{"formula": "perovskite compound KTaO3", "case": "P4mm film in (001) orientation, strained -3% along both in-plane directions, a ≤ b in the pseudocubic basis", "xc": "r2SCAN+rVV10", "remark": "not checked against measurements; functionals give different space groups", "average a-axis polar displacement of tantalum atoms [Å]": 0.000, "average polar displacement of Ta along b [Å]": 0.000, "average polar displacement of Ta along c [Å]": 0.189}